Calculated properties

| Crystal | Space group | System | Functional | Remark | Result |
|---|---|---|---|---|---|
| m-HfO2 | - | silicon-for-hafnium substitution next to a carbon-for-oxygen substitution, on the O site with 4 Hf neighbours at a mean 2.20 Å, net spin 0 μB at charge 0 and 1 μB at charge -1 | r2SCAN | it has rearranged away from the named sites; one charge is never the lowest (negative U); a lower electronic state was found; from an extrapolated curve; such values missed their lab check | Franck–Condon energy E_FC in final charge state -1, from the ground-state geometry of initial charge state 0 2.71 eV |
| monoclinic O2Zr | - | arsenic-for-oxygen substitution, on the O site with 3 Zr neighbours at a mean 2.09 Å, net spin 0 μB at charge +7 and 1 μB at charge +6 | HISS | it has rearranged away from the named sites; one charge is never the lowest (negative U); an unsure charge correction; such values missed their lab check | Franck–Condon energy E_FC in final charge state +7, from the ground-state geometry of initial charge state +6 2.53 eV; Franck–Condon energy E_FC in final charge state +6, from the ground-state geometry of initial charge state +7 2.16 eV |
| low quartz (O2Si) | - | interstitial hydrogen atom next to a carbon-for-silicon substitution, net spin 1 μB at charge 0 and 0 μB at charge -1, in a metastable form at charge -1 | HISS | it has rearranged away from the named sites; one charge is never the lowest (negative U); such values missed their lab check | Franck–Condon energy E_FC in final charge state 0, from the ground-state geometry of initial charge state -1 2.13 eV; dimensionless Huang–Rhys coupling constant S for the defect relaxing in charge state 0 from its charge -1 geometry 37; ħω_eff, charge state q = 0, along the 0/-1 configuration coordinate 53 meV; Franck–Condon energy E_FC in final charge state -1, from the ground-state geometry of initial charge state 0 2.15 eV; dimensionless Huang–Rhys coupling constant S for the defect relaxing in charge state -1 from its charge 0 geometry 33; ħω_eff, charge state q = -1, along the 0/-1 configuration coordinate 59 meV |
| BN | F-43m | Mn on B's site, net spin 1 μB at charge +1 and 2 μB at charge 0, in a metastable form at charge 0 | DD-r²SCAN | a lower electronic state was found; such values missed their lab check | Franck–Condon energy E_FC in final charge state +1, from the ground-state geometry of initial charge state 0 0.73 eV; dimensionless Huang–Rhys coupling constant S for the defect relaxing in charge state +1 from its charge 0 geometry 11; ħω_eff, charge state q = +1, along the +1/0 configuration coordinate 55 meV; Franck–Condon energy E_FC in final charge state 0, from the ground-state geometry of initial charge state +1 0.69 eV; dimensionless Huang–Rhys coupling constant S for the defect relaxing in charge state 0 from its charge +1 geometry 11; ħω_eff, charge state q = 0, along the +1/0 configuration coordinate 54 meV |
| 4H-CSi | - | phosphorus-for-carbon substitution next to an arsenic-for-silicon substitution, on the hexagonal site of C and the quasi-cubic site of Si, net spin 0 μB at charge +2 and 1 μB at charge +1, in a metastable form at charge +2 | r2SCAN | the same atoms are lower as another defect; one charge is never the lowest (negative U); the pair isn't bound at some charges; from an extrapolated curve; such values missed their lab check | Franck–Condon energy E_FC in final charge state +1, from the ground-state geometry of initial charge state +2 0.49 eV; dimensionless Huang–Rhys coupling constant S for the defect relaxing in charge state +1 from its charge +2 geometry 15 |
| wurtzite GaN | P6_3mc | phosphorus-for-nitrogen substitution next to a calcium-for-gallium substitution, net spin 0 μB at charge +1 and 1 μB at charge 0, in a metastable form at charge +1 | DD-r²SCAN | it has rearranged away from the named sites; from an extrapolated curve; such values missed their lab check | Franck–Condon energy E_FC in final charge state +1, from the ground-state geometry of initial charge state 0 1.18 eV |
| InGaZnO4 | P2/m | Hf on In's site next to a vacancy of Ga, with its cations ordered, on the In site with 6 O neighbours at a mean 2.19 Å, net spin 3 μB at charge +3 and 2 μB at charge +2 | DD-r²SCAN | the same atoms are lower as another defect; the spin is unsure; an unsure charge correction; such values missed their lab check | Franck–Condon energy E_FC in final charge state +3, from the ground-state geometry of initial charge state +2 1.08 eV; dimensionless Huang–Rhys coupling constant S for the defect relaxing in charge state +3 from its charge +2 geometry 39; ħω_eff, charge state q = +3, along the +3/+2 configuration coordinate 23 meV; Franck–Condon energy E_FC in final charge state +2, from the ground-state geometry of initial charge state +3 1.38 eV; dimensionless Huang–Rhys coupling constant S for the defect relaxing in charge state +2 from its charge +3 geometry 41; ħω_eff, charge state q = +2, along the +3/+2 configuration coordinate 30 meV |
| sphalerite (SZn) | - | zinc-site vacancy, net spin 0 μB at charge 0 and 1 μB at charge -1 | DD-r²SCAN | one charge is never the lowest (negative U); such values missed their lab check | Franck–Condon energy E_FC in final charge state -1, from the ground-state geometry of initial charge state 0 2.61 eV |
| bixbyite In2O3 | - | sodium-for-indium substitution, on the In site with 6 O neighbours at a mean 2.19 Å, net spin 1 μB at charge +1 and 0 μB at charge 0 | HISS | the same atoms are lower as another defect; such values missed their lab check | Franck–Condon energy E_FC in final charge state +1, from the ground-state geometry of initial charge state 0 0.82 eV; dimensionless Huang–Rhys coupling constant S for the defect relaxing in charge state +1 from its charge 0 geometry 25; ħω_eff, charge state q = +1, along the +1/0 configuration coordinate 27 meV; Franck–Condon energy E_FC in final charge state 0, from the ground-state geometry of initial charge state +1 1.39 eV; dimensionless Huang–Rhys coupling constant S for the defect relaxing in charge state 0 from its charge +1 geometry 37; ħω_eff, charge state q = 0, along the +1/0 configuration coordinate 34 meV |
| wurtzite OZn | P6_3mc | osmium-for-zinc substitution, net spin 2 μB at charge +2 and 3 μB at charge +1, in a metastable form at charge +2 | HISS | a lower electronic state was found; the spin is unsure; from an extrapolated curve; such values missed their lab check | Franck–Condon energy E_FC in final charge state +1, from the ground-state geometry of initial charge state +2 1.40 eV; dimensionless Huang–Rhys coupling constant S for the defect relaxing in charge state +1 from its charge +2 geometry 52 |
| hexagonal La2O3 | P-3m1 | antimony-for-lanthanum substitution, net spin 0 μB at charge 0 and 1 μB at charge -1 | r2SCAN | one charge is never the lowest (negative U); such values missed their lab check | Franck–Condon energy E_FC in final charge state 0, from the ground-state geometry of initial charge state -1 1.93 eV; dimensionless Huang–Rhys coupling constant S for the defect relaxing in charge state 0 from its charge -1 geometry 69; ħω_eff, charge state q = 0, along the 0/-1 configuration coordinate 25 meV; ħω_eff, charge state q = -1, along the 0/-1 configuration coordinate 18 meV |
| beta-Ga2O3 | - | native oxygen interstitial next to an interstitial hydrogen atom, net spin 1 μB at charge 0 and 0 μB at charge -1, in a metastable form at charge -1 | HISS | one charge is never the lowest (negative U); such values missed their lab check | Franck–Condon energy E_FC in final charge state 0, from the ground-state geometry of initial charge state -1 1.99 eV; dimensionless Huang–Rhys coupling constant S for the defect relaxing in charge state 0 from its charge -1 geometry 57; ħω_eff, charge state q = 0, along the 0/-1 configuration coordinate 32 meV; Franck–Condon energy E_FC in final charge state -1, from the ground-state geometry of initial charge state 0 2.26 eV; dimensionless Huang–Rhys coupling constant S for the defect relaxing in charge state -1 from its charge 0 geometry 56; ħω_eff, charge state q = -1, along the 0/-1 configuration coordinate 38 meV |